DFT results

## cadmium(II) telluride, yttrium at the cadmium position (YCd), global-minimum configuration found for each charge state
DD-r2SCAN results
remark: not checked against measurements
relaxation volume in charge state +1 with the Fermi level at the valence band maximum: 19.6 Å^3
Ω_rel for q = +1 with E_F at the conduction-band minimum: 33.0 Å^3
change in formation energy per unit tensile biaxial strain in the (001) plane for charge state +1 with the Fermi level at the valence band maximum: -34 meV/%
formation energy strain slope, uniaxial tension ∥ [110], q = +1, E_F − E_VBM = 0: -17 meV/%

## gallium(III) arsenide, carbon in an interstitial position (Cᵢ), global-minimum configuration found for each charge state
r2SCAN results
relaxation volume in charge state +1 with the Fermi level at the valence band maximum: 15.5 Å^3
Ω_rel for q = +1 with E_F at the conduction-band minimum: 33.2 Å^3
minimum dE_f/dε over defect orientations for biaxial tensile strain in the (001) plane, q = +1, E_F at the VBM: -159 meV/%
biaxial strain coefficient of the defect formation energy ((001) plane, tensile positive), highest value over all orientations, charge state +1, Fermi energy at the valence-band edge: 77 meV/%
dE_f/dε for uniaxial stress ∥ [110] (ε > 0 in tension, q = +1, E_F = E_VBM, min. over orientations): -78 meV/%
maximum strain derivative of the defect formation energy over orientations, uniaxial tension along [110], charge state +1, Fermi level at the VBM: 87 meV/%

## hexagonal tantalum mononitride (P6̄m2), argon in an interstitial position (Arᵢ), minimum-energy configuration, Ar_N plus kicked-out N, Ar coordination 6 Ta + 4 N, off-lattice host N
r2SCAN results
remark: rough, from a coarse k-mesh
Ω_rel: 21.5 Å^3

## theta-Al2O3 (C2/m), Hf on Al's site next to a vacancy of Al, in the lowest form on its migration path
r2SCAN results
remark: a rival form or path lies close; not checked against measurements
relaxation volume in charge state -2 with the Fermi level at the valence band maximum: 10.6 Å^3
Ω_rel for q = -2 with E_F at the conduction-band minimum: -3.8 Å^3

## monoclinic hafnium dioxide (P2₁/c), complex formed by lutetium at the hafnium position and titanium at the hafnium position (LuHf–TiHf), global-minimum configuration found for each charge state
r2SCAN results
remark: not checked against measurements
relaxation volume in charge state -1 with the Fermi level at the valence band maximum: 1.3 Å^3
Ω_rel for q = -1 with E_F at the conduction-band minimum: 0.4 Å^3
change in formation energy per unit tensile biaxial strain in the (001) plane for charge state -1 with the Fermi level at the valence band maximum: -5 meV/%
formation energy strain slope, uniaxial tension ∥ [100], q = -1, E_F − E_VBM = 0: -40 meV/%

## zinc(II) selenide, germanium at the zinc position (GeZn), global-minimum configuration found for each charge state
DD-r2SCAN results
remark: not checked against measurements
relaxation volume in charge state +2 with the Fermi level at the valence band maximum: 11.5 Å^3
Ω_rel for q = +2 with E_F at the conduction-band minimum: 33.9 Å^3
change in formation energy per unit tensile biaxial strain in the (001) plane for charge state +2 with the Fermi level at the valence band maximum: -40 meV/%
formation energy strain slope, uniaxial tension ∥ [110], q = +2, E_F − E_VBM = 0: -20 meV/%

## ordered Hf₀.₅Zr₀.₅O₂ (Pc), complex formed by carbon at the oxygen position and lanthanum at the zirconium position (CO–LaZr), ordered alloy, ground-state structure in each charge state
DD-r2SCAN results
remark: not checked against measurements
relaxation volume in charge state 0: 15.5 Å^3

## m-zirconium oxide, complex formed by nitrogen at the oxygen position and strontium at the zirconium position (NO–SrZr), global-minimum configuration found for each charge state
DD-r2SCAN results
remark: not checked against measurements
relaxation volume in charge state +2 with the Fermi level at the valence band maximum: 16.1 Å^3
Ω_rel for q = +2 with E_F at the conduction-band minimum: 16.7 Å^3

## β-Si3N4 (P63/m), B on Si's site next to Mg on Si's site, in its lowest form at each charge
DD-r2SCAN results
remark: not checked against measurements
relaxation volume in charge state -2 with the Fermi level at the valence band maximum: 3.2 Å^3
Ω_rel for q = -2 with E_F at the conduction-band minimum: -1.4 Å^3

## wurtzite GaN (P63mc), Os on Ga's site, in its lowest form at each charge
r2SCAN results
remark: not checked against measurements
relaxation volume in charge state +2 with the Fermi level at the valence band maximum: 5.6 Å^3
Ω_rel for q = +2 with E_F at the conduction-band minimum: 17.1 Å^3
change in formation energy per unit tensile biaxial strain in the (001) plane for charge state +2 with the Fermi level at the valence band maximum: -189 meV/%
dE_f/dε for uniaxial stress ∥ [100] (ε > 0 in tension, q = +2, E_F = E_VBM, min. over orientations): -69 meV/%
maximum strain derivative of the defect formation energy over orientations, uniaxial tension along [100], charge state +2, Fermi level at the VBM: -61 meV/%

## PdSi (Pnma), interstitial C next to a vacancy of Si
r2SCAN results
remark: another form may be the real one; only metastable, as the same atoms are lower as a pair
relaxation volume V_rel calculated with a supercell of 192 lattice sites: 5.0 Å^3
shortest defect–Si distance: 1.78 Å
offset of the C atom from the centre of the vacant lattice site: 1.93 Å
QTAIM charge of the C defect atom: -1.89 e

## cubic scandium(III) oxide (Ia3̄), palladium in an interstitial position (Pdᵢ), in the lowest-energy configuration along its migration path
r2SCAN results
remark: a rival form or path lies close; not checked against measurements
relaxation volume in charge state 0: 14.4 Å^3